First-principles data

a free-standing (001) film of 2 cation layers cut from polar orthorhombic (Pca21) HfO2, polar axis c, with 2 H2O taken up on each face and 1 × (H⁺ taken off on the positive face and H⁺ added on the negative face) per 26 Å² cell by LDA on r2SCAN+rVV10 geometries (remark: not checked against measurements; rough, as the bare film leaves this phase) → total adsorption energy E_ads of H2O per cell, referenced to the clean film (negative = exothermic) -7.331 eV
slab model of the orthorhombic Pca21 ZrO2 (101) surface (free-standing, 8 cation layers), polar axis c, with 2 H2O taken up on each face per 37 Å² cell by one-shot HSE06 on r2SCAN+rVV10 orbitals and geometries (remark: the same calculation in r2SCAN+rVV10 missed its lab check; includes the effect of the field from its faces' net charge; it may have no barrier to the lower form; only metastable) → E_ads per H2O on the clean slab (negative if exothermic) -1.571 eV